- ordered GaSe0.25S0.75 (P-6m2, No. 187): GLLB-SC (remark: doubtful) electron effective mass 0.22 electron masses
- LiBeAs (P4/nmm): DFT-PBE electron effective mass 0.31 electron masses
- I-AuBr: PBE+D3(BJ) (remark: doubtful) electron effective mass 0.30 electron masses
- Pb2SnI6 (lead tin iodide) (P3m1, No. 156), +3% biaxial strain in the (0001) plane: DFT (LDA) electron effective mass 0.35 electron masses
- Cd2ZnS3 (cadmium zinc sulfide) (I-4m2, No. 119), +1% uniaxial strain along [100]: DFT-r2SCAN electron effective mass 0.17 electron masses
- KNa2LiO2 (I4mm): PBEsol+D4 electron effective mass 0.38 electron masses
- ordered Ga1.5Al0.5O3 (R3, No. 146), +1.5% biaxial strain in the (0001) plane: DFT-PBE electron effective mass 0.25 electron masses
- cubic Cs3Sb (Fm-3m), -3% uniaxial strain along [110], other dimensions held: PBE+rVV10L electron effective mass 0.15 electron masses
- alpha-quartz SiO2 (P3121, No. 152), -0.75% biaxial strain in the (0001) plane: DFT-r2SCAN electron effective mass 0.49 electron masses; vs experimental value: SiO2 (amorphous): electron mass = 0.5 m_e (film, tunnelling effective mass, thermally grown thin oxide, Fowler-Nordheim tunnelling)
- Sn2OF2 (C2/m, No. 12): rev-vdW-DF2 electron effective mass 0.94 electron masses
- Ba3SrTa2O9 (barium strontium tantalum oxide) (P63/mmc, No. 194), -1.6% biaxial strain in the (10-10) plane: DFT-r2SCAN electron effective mass 1.28 electron masses
- Ga2InP3 (gallium indium phosphide) (P3m1, No. 156), -1.5% biaxial strain in the (0001) plane: GLLB-SC electron effective mass 0.12 electron masses
- K3B2Nb3O12 (P31m, No. 157), +2.4% biaxial strain in the (0001) plane, other dimensions held: DFT-PBEsol electron effective mass 0.60 electron masses
- ordered Cd0.5Zn0.5Te (P3m1, No. 156): optB88-vdW electron effective mass 0.05 electron masses
- Mg2Ge2N3Cl3 (R3, No. 146), +3.6% biaxial strain in the (10-10) plane: AM05 electron effective mass 0.37 electron masses
- ordered Sc0.5Ga0.5N (R-3m, No. 166), -1.5% uniaxial strain along [11-20]: DFT (LDA) (remark: doubtful) electron effective mass 0.49 electron masses
- Na2LiClBr2 (P3m1, No. 156): DFT-PBE electron effective mass 0.36 electron masses
- BaPbZr2O6 (P4/mmm): DFT-r2SCAN electron effective mass 0.88 electron masses
- MoSeS (P-6m2, No. 187), +1.5% biaxial strain in the (0001) plane: GFN1-xTB (tight binding) (remark: doubtful: it relaxed to a cell whose proportions differ from the given one's by over 8%) electron effective mass 1.08 electron masses
- InGa3Al2Sb6 (indium gallium aluminum antimonide) (P3m1, No. 156): DFT-r2SCAN (remark: doubtful: the gap is so narrow that the bands may be inverted) electron effective mass 0.07 electron masses
- SnSi3O8 (C2): DFT (LDA) electron effective mass 0.74 electron masses
- CuAgBrI (R3m, No. 160): PBE+D3(BJ) electron effective mass 0.19 electron masses
- TiF2Cl2 (Cmmm), +1% biaxial strain in the (010) plane: r2SCAN+D3(BJ) (remark: doubtful) electron effective mass 1.55 electron masses
- Na2TaNbO6 (P4/mmm), -3% biaxial strain in the (001) plane: DFT-PBEsol (remark: doubtful) electron effective mass 0.37 electron masses
- ordered KCl0.6Br0.4 (R-3m, No. 166), +3.6% shear strain between [0001] and [11-20]: DFT-PBEsol electron effective mass 0.41 electron masses
- YSc4InN6 (yttrium scandium indium nitride) (Cm, No. 8): DFT-PBEsol electron effective mass 0.24 electron masses
- ZrSiO4 (P-6m2, No. 187): DFT-r2SCAN electron effective mass 0.67 electron masses
- Zn2As2O7 (C2/m, No. 12), +1.2% biaxial strain in the (010) plane: PBE+D3(BJ) electron effective mass 0.27 electron masses
- Ba2TiSnO6 (Pmm2): DFT-PBE electron effective mass 0.35 electron masses
- ordered Sn0.25Ge0.25Si0.5O2 (P1, No. 1), +0.75% uniaxial strain along [001]: GLLB-SC electron effective mass 0.83 electron masses
- Na6SbBi (P-6m2, No. 187): DFT-r2SCAN electron effective mass 0.08 electron masses
- MgSn3O4 (Pm): PW91 electron effective mass 0.93 electron masses